First-principles data

Formula; Space group; System; Functional; Remark; Energy of substitution [eV]
TaMoS3Te; P3m1, #156; vanadium incorporated on the Ta sublattice, 1 in every 4 substituted; PET-OMat-S (machine-learned potential); doubtful: it includes the strain energy of another functional's geometry; 0.7
zirconium chromium aluminum carbide (ZrCr3Al2C2); P3m1, #156; Mn incorporated on the Cr sublattice (site 1 of 3), 1 in every 12 substituted; DFT-PBEsol; -; 0.1
cadmium zinc telluride (CdZnTe2); P3m1, #156; Tl incorporated on the Cd sublattice, 1 in every 9 substituted; PET-OMat-S (machine-learned potential); -; 1.1
Ge5SiN8; Pm; Al substituting for Ge (site 1 of 5), 1 in 10; DFT (LDA); doubtful: it includes the strain energy of another functional's geometry; -1.6
CdZn5STe5; P3m1, #156; In incorporated on the Cd sublattice, 1 in every 4 substituted; DFT-PBEsol; -; 0.8
Al4Se3S; P3m1, #156; Ge incorporated on the Al sublattice (site 2 of 4), 1 in every 16 substituted; r2SCAN+D3(BJ); -; 2.0
Co4GeSi3; R3, #146; Ni incorporated on the Co sublattice (next to 6 Co, 1 Ge and 6 Si), 1 in every 16 substituted; DFT-PBE; doubtful: it includes the strain energy of another functional's geometry; 0.0
Ru-Cu-Al compound RuCuAl4; R-3m, #166; Ge incorporated on the Al sublattice (4-fold site), 1 in every 16 substituted; DFT-PBEsol; -; 0.0
Sn2GeSeTe2; P3m1, #156; Sb incorporated on the Te sublattice (next to 3 Ge and 3 Sn), 1 in every 8 substituted; DFT-r2SCAN; doubtful: it includes the strain energy of another functional's geometry; 0.6
Mo2SeTe3; P3m1, #156; Br incorporated on the Se sublattice, 1 in every 4 substituted; PBE+D3(BJ); -; 0.8
magnesium zinc oxide (MgZnO2); C2/m, #12; P incorporated on the O sublattice (next to 3 Mg and 3 Zn), 1 in every 16 substituted; DFT (LDA); doubtful: it includes the strain energy of another functional's geometry; 7.4
barium bismuth tantalum oxide (Ba2BiTaO6); R-3, #148; Hf incorporated on the Bi sublattice, 1 in every 4 substituted; DFT-PBE; doubtful; -4.8
LiFeP; P4/nmm; As substituting for P, 1 in 8; DFT-PBE; -; 0.7
ScAgP2S6; P-31c, #163; La incorporated on the Sc sublattice, 1 in every 4 substituted; r2SCAN+D3(BJ); -; -0.3
AgAlO2; P63/mmc; Si substituting for Al, 1 in 8; DFT (LDA); doubtful: it includes the strain energy of another functional's geometry; 1.8
Si5Ge4Sn; Imm2, #44; Sb incorporated on the Ge sublattice (next to 4 Ge), 1 in every 20 substituted; DFT-PBEsol; doubtful: it includes the strain energy of another functional's geometry; 0.8
sodium lithium gallium hydride (NaLiGaH2); I4mm, #107; Zn incorporated on the Ga sublattice, 1 in every 5 substituted; PET-OMat-S (machine-learned potential); -; 0.2
zirconium silicide (ZrSi2); Fddd, #70; Ga incorporated on the Si sublattice, 1 in every 24 substituted; PET-OMat-S (machine-learned potential); -; 0.4
NaCl-type RbH; -; K incorporated on the Rb sublattice, 1 in every 27 substituted; MACE-MPA-0 (machine-learned potential); -; 0.0
dhcp Al; -; Pb on a lattice site (site 1 of 2), +2% biaxial strain in the (0001) plane, 1/36 doping; PBE+D3(BJ); doubtful: it includes the strain energy of another functional's geometry; 1.5
Sr2HfZrO6; I4/m; Ca substituting for Sr, 1 in 6; DFT-PBEsol; -; 0.3
cobalt platinum palladium silicide (Co2PtPdSi4); Pm, #6; Au incorporated on the Co sublattice (next to 2 Co, 2 Pt and 6 Si), 1 in every 8 substituted; PET-OMat-S (machine-learned potential); -; 1.8
lead cadmium selenide (Pb3CdSe4); R-3m, #166; In incorporated on the Pb sublattice (site 1 of 2), 1 in every 12 substituted; DFT-PBEsol; doubtful; 0.5
indium gallium phosphide (InGa2P3); Cm, #8; Sn incorporated on the P sublattice (next to 3 Ga and 1 In), in-plane biaxial strain of -3.6%, (11-20) orientation (pseudocubic {110}), 1-in-12 substitution; DFT-PBEsol; doubtful: it includes the strain energy of another functional's geometry; 2.0